Calculations on magnesium-site cadmium (site 1 of 3) in Mg3Zr2Ga3 (#47) (1 in 12) with r2SCAN-L (remark: doubtful: it includes the strain energy of another functional's geometry) yield an energy of substitution of 0.02 eV.
With SG4, we obtain for silicon-site tin in SrSiO3 (#221) (1 in 8) an energy of substitution of 3.32 eV.
Calculations on a neutral niobium monovacancy in Ti4NbC3N2 (#166) (40-atom cell) with PBEsol yield a density of electronic states g(E) within roughly 0.4 eV on either side of the Fermi level of 0.261 states/eV per atom.
Calculations on aluminum-site lead in Cs2LiAlCl6 (#225) (1 in 4) with r²SCAN yield a net spin magnetization integrated over the cell of 0.998 Bohr magnetons and a maximum local spin moment of 0.227 Bohr magnetons.
Calculations on RuNiCu2 (11-20) (#160) (5.1 Å film) with HSE06 (remark: doubtful: it includes the strain energy of another functional's geometry) yield a surface formation energy of 2.08 J/m².
Calculations on the (11-20) surface of LaRuSbO6 (P312) (10.5 Å film) with PBEsol yield a maximum local spin moment of 1.026 Bohr magnetons.
With PBEsol, we obtain for a neutral cobalt monovacancy in MnCoPd6 (#123) (32-atom cell, from the pure elements) an E_form of 1.01 eV.
Calculations on Cl substituting for Se in Nb5Se4 (I4/m) (1 in 12) with r²SCAN yield a lattice constant a of 9.948 Å, a c lattice constant of 3.431 Å, a mean distance between the dopant and its 6 nearest neighbours of 2.942 Å and a relative change in volume per atom of -0.456 %.
Calculations on Rh5Pd (110) (#123) (3.8 Å film) with HSE06 yield a calculated band gap of 0.00 eV.
Calculations on alpha-Mg2C3 (001) (9.3 Å film) with HISS yield a calculated minimum direct band gap of 1.950 eV.
Calculations on niobium-site cadmium (site 2 of 2) in monoclinic Nb6C5 (#12) (1 in 18) with PBEsol yield an energy of substitution of 4.66 eV.
With r²SCAN, we obtain for Cu substituting for Si (site 5 of 5) in SiC (P3m1) (1 in 35) an energy of substitution of 5.24 eV.
With HSE06, we obtain for boron-site selenium in NiB (#63) (1 in 12) a density of electronic states g(E) within roughly 0.4 eV on either side of the Fermi level of 0.254 states/eV per atom.
Calculations on AgSbS2 (001) (#13) (5.4 Å film) with PBEsol yield a calculated band gap of 0.87 eV. As measured, bulk AgSbS2 (phase not stated) has a band gap of 1.72 eV.
Calculations on Ni2CuAl (100) (#119) (7.1 Å film) with r²SCAN yield a calculated band gap of 0.00 eV.
Calculations on Ba2H3I (11-20) (#164) (6.7 Å film) with HSE06 yield a calculated band gap of 3.44 eV.
Calculations on RaPo (#225) with PBEsol yield a C44 of 8.46 GPa, a Poisson's ratio (Hill) of 0.275, a longitudinal wave speed c_L in a polycrystal of 2.488 km s⁻¹, a v_t (polycrystal) of 1.387 km s⁻¹ and an elastic-constant Debye temperature T_D of 126.3 K.
With HSE06, we obtain for a neutral aluminum monovacancy in MgHfAl2 (#123) (32-atom cell, from the pure elements) (remark: doubtful: it includes the strain energy of another functional's geometry) an E_form of 1.93 eV.
Calculations on Y3ZnN (100) (#63) (7.0 Å film) with r²SCAN yield a density of electronic states g(E) within roughly 0.4 eV on either side of the Fermi level of 0.592 states/eV per atom.
Calculations on Ba2GaTe4 (#11) with r2SCAN+SOC (remark: doubtful: the k-mesh, or the interpolation on it, may be too coarse) yield a density of electronic states g(E) within roughly 0.4 eV on either side of the Fermi level of 0.041 states/eV per atom.
With PBEsol, we obtain for NbRhSb (110) (#216) (6.5 Å film) a magnetic moment of 0.00 μB/atom.
Calculations on MnAu6Ag2 (100) (#12) (8.6 Å film) with r²SCAN yield a mean nearest-neighbour distance of 2.801 Å, a height difference between the highest and lowest nuclei in the film of 7.138 Å and a closest atom–atom distance of 2.745 Å.
With r2SCAN+rVV10, we obtain for ordered ZnSe0.5Te0.5 (110) (#122) (6.2 Å film) a surface formation energy of 0.50 J/m².
Calculations on BaAu2SnSeS3 (#1) with evGW0@r2SCAN yield a calculated band gap of 2.20 eV.